r2SCAN on HSE06 geometries run on zinc-blende GaP in F-43m, Tc on Ga's site, charge -1, spin 1/2, about C3v symmetry finished: total net spin on gallium atoms = 0.21 electrons, total net spin on phosphorus atoms = 0.30 electrons, total net spin on technetium atoms = 0.50 electrons
PBEsol on HSE06 geometries run on wurtzite GaN in P63mc, Mn on Ga's site next to Zn on Ga's site, charge -1, spin 2, about Cs symmetry finished: total net spin on gallium atoms = 0.15 electrons, total net spin on manganese atoms = 3.55 electrons, total net spin on nitrogen atoms = 0.29 electrons, total net spin on zinc atoms = 0.00 electrons